According to HSE06, the neutral V_Ag defect (next to 6 Al and 3 Zr) in AlAgZr [P31m] (supercell of 27 atoms) has a D(E) averaged from about 0.4 eV below to about 0.4 eV above EF of 0.396 states/eV per atom.
According to OFR2, Sn substituting for Ti (7-fold site) in Ti5Se4 [I4/m] (1 in 15) has a D(E) averaged from about 0.4 eV below to about 0.4 eV above EF of 0.695 states/eV per atom.
At the PBEsol+DMFT level, a Sn4AgCo2(0001) slab [R-3m] (9.0 Å thick) shows a largest paramagnetic-state d-shell local moment at long times of 0.190 Bohr magnetons, a maximum instantaneous local moment of a d shell of 1.399 Bohr magnetons and a mass enhancement m*/m of 1.286.
At the r²SCAN level, the neutral V_Br defect in WTl2Cl4Br2 [C2/m] (supercell of 36 atoms) shows a D(E) averaged from about 0.4 eV below to about 0.4 eV above EF of 0.827 states/eV per atom.
According to r²SCAN, the Cd_In defect (site 5 of 5) in GaIn5NAs5 [P1] (on 1 of 10 sublattice sites) has an a of 4.068 angstrom, a b of 7.172 angstrom, a c-axis length of 11.06 angstrom, a doped-site bond distance d_avg, averaged over the 4 nearest neighbours of 2.586 angstrom and a relative change in volume per atom of -0.493 %.
At the HISS level, a ZnSrOTe(11-20) slab [P63mc] (6.2 Å thick) shows an electron affinity of 1.99 eV.
At the HSE06 level, the Al_B defect in T2-phase Ta5B2Ge (25% Al substitution) shows a D(E) averaged from about 0.4 eV below to about 0.4 eV above EF of 0.285 states/eV per atom.
According to HSE06, Ni4MnGe [C2/m] has a theoretical energy gap of 0.00 eV.
At the LDA level, La substituting for Ta in 2H-TaSe2 [P63/mmc] (1 in 8) (remark: doubtful: it includes the strain energy of another functional's geometry) shows a substitution energy E_sub of 0.68 eV.
According to PBEsol, CaPdO3 [Cmcm] has a formation energy per atom of -1.58 eV/atom.
According to TM, Co3PdSiGe3 [Cm] has a D(E) averaged from about 0.4 eV below to about 0.4 eV above EF of 0.570 states/eV per atom.
At the r²SCAN level, a VCoO4(001) slab [C2/m] (5.9 Å thick) shows a magnetic moment of 0.50 μB per atom.